formula & symmetry & theory & result \\
\hline
Ni4LaB & #191 & DFT (r2SCAN) & rms vibrational amplitude of lanthanum along a single axis at T = 0 K 0.036 angstrom; rms vibrational amplitude of nickel along a single axis at T = 0 K 0.043 angstrom; rms vibrational amplitude of boron along a single axis at T = 0 K 0.058 angstrom \\
PrCu2Si2 & I4/mmm & DFT (r2SCAN) & rms vibrational amplitude of praseodymium along a single axis at T = 0 K 0.032 angstrom; rms vibrational amplitude of copper along a single axis at T = 0 K 0.045 angstrom; rms vibrational amplitude of silicon along a single axis at T = 0 K 0.048 angstrom \\
SnRhTa & #216 & DFT (r2SCAN) & rms vibrational amplitude of tantalum along a single axis at T = 0 K 0.028 angstrom; rms vibrational amplitude of rhodium along a single axis at T = 0 K 0.032 angstrom; rms vibrational amplitude of tin along a single axis at T = 0 K 0.032 angstrom \\
Ga & Cmcm & DFT (r2SCAN) & rms vibrational amplitude of gallium along a single axis at T = 0 K 0.058 angstrom \\
hcp yttrium & #194 & DFT (r2SCAN) & rms vibrational amplitude of yttrium along a single axis at T = 0 K 0.043 angstrom \\
zirconium tetrachloride (ZrCl4) & #13 & r2SCAN+rVV10 & rms vibrational amplitude of zirconium along a single axis at T = 0 K 0.046 angstrom; rms vibrational amplitude of chlorine along a single axis at T = 0 K 0.066 angstrom \\
Nb4N5 & #87 & DFT (r2SCAN) & rms vibrational amplitude of niobium along a single axis at T = 0 K 0.033 angstrom; rms vibrational amplitude of nitrogen along a single axis at T = 0 K 0.051 angstrom \\
GaCrB2O6 & #148 & r2SCAN+U & rms vibrational amplitude of gallium along a single axis at T = 0 K 0.035 angstrom; rms vibrational amplitude of chromium along a single axis at T = 0 K 0.035 angstrom; rms vibrational amplitude of boron along a single axis at T = 0 K 0.049 angstrom; rms vibrational amplitude of oxygen along a single axis at T = 0 K 0.050 angstrom \\
Sc3GeS2 & #71 & DFT (r2SCAN) & rms vibrational amplitude of scandium along a single axis at T = 0 K 0.046 angstrom; rms vibrational amplitude of germanium along a single axis at T = 0 K 0.038 angstrom; rms vibrational amplitude of sulfur along a single axis at T = 0 K 0.048 angstrom \\
BeZnTe2 & #31 & r2SCAN+rVV10 & rms vibrational amplitude of zinc along a single axis at T = 0 K 0.048 angstrom; rms vibrational amplitude of beryllium along a single axis at T = 0 K 0.072 angstrom; rms vibrational amplitude of tellurium along a single axis at T = 0 K 0.038 angstrom \\
TaIrO4 & #109 & DFT (r2SCAN) & rms vibrational amplitude of iridium along a single axis at T = 0 K 0.024 angstrom; rms vibrational amplitude of tantalum along a single axis at T = 0 K 0.027 angstrom; rms vibrational amplitude of oxygen along a single axis at T = 0 K 0.052 angstrom \\
barium gadolinium fluoride (BaGdF5) & #15 & DFT (r2SCAN) & rms vibrational amplitude of barium along a single axis at T = 0 K 0.038 angstrom; rms vibrational amplitude of gadolinium along a single axis at T = 0 K 0.032 angstrom; rms vibrational amplitude of fluorine along a single axis at T = 0 K 0.065 angstrom \\